Crystal	Case	Method	Remark	Result
Hf2=O• dangling bond near the a-HfO<sub>2</sub>/1L MoS<sub>2</sub> interface	distance from interface 2 into the amorphous HfO<sub>2</sub>: 1.2 Å	HISS	one site in one model; the defect moves or rebonds away from this site; the same calculation in HSE06 missed its lab check	CTL (+1/-1) referenced to the VBM of single-layer MoS<sub>2</sub> 0.66 eV
Mo replacing Si near the interface of amorphous SiO<sub>2</sub> on a single MoS<sub>2</sub> layer	within a-SiO<sub>2</sub>, 4.2 Å beyond interface 2, first shell of 4 O	r2SCAN+rVV10	one site in one model; the same calculation in HSE06 missed its lab check	CTL (+1/0) referenced to the VBM of single-layer MoS<sub>2</sub> 0.50 eV
an O vacancy with added 2 H near the interface of amorphous Al2O3 on monolayer MoS2	1.5 Å into the amorphous Al2O3 from interface 1	HISS	one site in one model; the passivant doesn't stay bonded at the defect; includes a wider rearrangement of the stack; an unsure charge correction; the same calculation in HSE06 missed its lab check	CTL (+4/+2) referenced to the VBM of single-layer MoS<sub>2</sub> 1.90 eV